zinc-blende SiGe, (Sb_Si–Oᵢ) defect complex, an ordered alloy, charge -1, atom: Sb with 4 Ge at 2.59 to 2.63 Å and 1 O at 2.63 Å, part of the defect by r²SCAN ΔSCF (remark: such values missed their lab check, which had only other elements; one k-point can split like atoms by about 0.3 eV) => Sb 3d XPS chemical shift vs. Sb on the Si site (q = +1) -0.68 eV, initial-state Sb 3d binding-energy shift with respect to the Sb_Si defect with charge +1 -0.67 eV, final-state contribution to the Sb 3d core-level shift relative to Sb on the Si site in charge state +1 -0.01 eV